Computed values

[PBE0-D3(BJ)] gaseous BMe3(OH2): B-C bond distance, center to ligand = 1.601 Å, B-O bond distance, center to ligand = 1.843 Å, intrinsic atomic orbital (IAO) charge of the central B atom = 0.31 e, Bader charge of the central B atom = 2.00 e
[harmonic transition-state theory on RPBE//rev-vdW-DF2] WCl₆* + Al* → WCl₅* + AlCl* on W(110) (remark: a lower minimum lies just before the saddle; the saddle is mainly another motion than the bond's breaking; further bonds break past the saddle): log10 of the forward rate constant in s⁻¹ at 200 °C, per site at unit coverages = 12.2, log10 of the forward rate constant in s⁻¹ at 300 °C, per site at unit coverages = 12.2, log10 of the forward rate constant in s⁻¹ at 400 °C, per site at unit coverages = 12.2
[LC-ωPBE-D3(BJ)/SMD//B3LYP-D4] the aqueous cleavage of the Ge-Si bond of GeH(GeH3)(SiH3)-SiH3 (a cluster model of SiGe) by HF2⁻, 3 further explicit waters, etchant at 1 mol/L, direct path with no adduct (remark: this method missed its lab check): Gibbs free energy of association of the separated reactants into the reactant complex at 25 °C = 28.2 kJ mol⁻¹, Gibbs energy of the transition state relative to the separated reactants (Si-F forms, Ge-F forms, Ge-Si breaks and H transfer, 25 °C) = 183.3 kJ/mol, G_rel of the product complex (25 °C, reference: infinitely separated reactants) = 42.0 kJ mol⁻¹
[PBE0-D3(BJ)//ωB97X-D3(BJ)] the gas-phase dissociative ionization e⁻ + H3PO4 → HOPO2OH + H⁺ + 2 e⁻, parent molecule: phosphoric acid (remark: not checked against measurements): Eth (thermochemical, 0 K) = 18.21 eV
[HSE06 on r2SCAN geometries] amorphous indium gallium zinc oxide with an atomic ratio of In:Ga:Zn = 1:3:2, In atom (bonded to 6 O at 2.05 to 2.39 Å), defect-free, quenched sample 7 (remark: such values missed their lab check, which had only other elements; a learned potential made the glass): ¹¹⁵In quadrupole coupling C_Q (eQV_zz/h) = 259 MHz
[HSE06 (relaxed in HSE06)] O interstitial in amorphous In-Ga-O (In:Ga = 1:2), at a site where it rests at charge 0 as a peroxide ion, with O bonded to Ga at 1.88 Å, Ga at 2.12 Å, and O bonded to Ga at 2.00 Å, Ga at 2.01 Å (remark: a learned potential made the glass; not checked against measurements, and a related check on crystals missed; the RPA puts such levels lower in energy; one site in one model; includes a lasting rearrangement of the glass): (0/2-) defect level below the bottom of the conduction band = 1.54 eV
[r2SCAN on r2SCAN+rVV10 geometries] surface of dried amorphous SiO₂, with exposed Si atoms under strain and 1.4 free OH per square nanometre, O atom (in C7H6O; bonded to C, and to Si of the surface) of reacted benzaldehyde (inserted into a surface Si-O bond), coverage 0.69 per nm² (remark: one small patch, and a learned potential made the glass; the surface is metastable, as it has a lower form; other products may be lower): net Bader charge of the oxygen atom in the ground state = -1.38 e, Bader atomic charge q(O) in the core-hole final state, hole charge counted = -0.78 e, adsorbate Bader electron gain in the core-hole state (overstates charge transfer) = 0.24
[ωB97X-D3(BJ)] gaseous Lu(OH)⁺, doublet, cation of: hydroxolutetium: d(Lu–O) = 1.869 Å
[r2SCAN+rVV10] clean InN (11-20), reaction Ga (adatom) + In (top layer) → Ga (top layer) + In (adatom) (incorporation of an adatom), 1.40 nm² cell: avg. Ga-substrate bond distance (adatom) = 2.84 Å
[r2SCAN+rVV10] a single Ru adatom on two layers of pseudomorphic Mo on Ta(110) (remark: the added element's arrangement is assumed): nearest-neighbor Mo distance at the saddle point of the minimum-barrier hop = 2.32 Å, adatom height at the transition state of the easiest hop, relative to the clean surface's outermost atom = 1.73 Å, net Bader charge at the saddle point of the lowest-energy hopping path = -0.58 e, absolute Hirshfeld spin moment of the adatom at the saddle point of the easiest hop = 0.42 μ_B
[HSE06-D3(BJ)//r2SCAN+rVV10] clean InP(001)-2×4 with mixed dimers, reaction AsH2C(CH3)3(g) → AsHC(CH3)3* + H* (dissociative adsorption; AsHC(CH3)3 goes to the In atom and H to the P atom) at the two atoms of one dimer (bare In and bare P), 2.77 nm² cell (remark: r2SCAN+rVV10 missed its lab check on barriers): activation energy with respect to the adsorbed reactant = 1.14 eV, apparent activation energy (TS relative to the separated reactants) = 0.03 eV, ΔE‡_rev = 1.32 eV, overall activation energy, largest rise from any state to a later one = 1.14 eV
[rev-vdW-DF2] the reaction SiClN(C(CH3)(NCH3))(CH3)* → SiN(C(CH3)(NCH3))(CH3)* + Cl* on Si-terminated MnP-type RhSi(011) (axes b < a < c) (remark: the saddle has no imaginary mode on a rigid slab): transition-state Si–Cl bond length for the bond being broken = 2.34 Å, Q_ads^TS (Bader, net) = -0.11 e, ΔZPE‡ (forward) = -0.02 eV